DFT results

DFT (r2SCAN) predicts that interstitial Mn in WO3 (P21/c) (remark: this charge state isn't settled) has a manganese Bader net charge at a total defect charge of +7 of 2.10 e.